First-principles data

## ordered CdTe0.5Se0.5 [P-4m2, #115]
HSE06+D3 results
calculated smallest valence-to-conduction band separation at the same k-point: 1.42 eV
calculated band gap with SOC: 1.18 eV
theoretical density: 5.87 g/cm³
decomposition energy (negative if stable): 15 meV per atom